Computed values

PBEsol run on tetragonal Li6PbSi (space group P4/mmm), compare: mixture finished: PBEsol band gap = 0.00 eV
PBEsol run on hexagonal LaNiSb (space group P63/mmc), compare: mixture finished: PBEsol band gap = 0.00 eV